r2SCAN+U+rVV10 gives HfMoI2Br5 in Pc an energy of formation of -1.1 eV per atom.

As measured, Sb6O13 (Fd-3m) has a formation enthalpy of -2806.8 kJ/mol (298 K). r2SCAN+D3 gives Sb6O13 in C2 an energy of formation of -1.5 eV per atom.

DFT-r2SCAN predicts that Mg3WN4 in Pmn21 has an energy of formation of -1.1 eV per atom.

In experiments on SnSe (SOL-B), the formation enthalpy is -22.6 kcal/mol (298 K). DFT-PBE predicts that SnSe in P213 has an energy of formation of -0.2 eV per atom.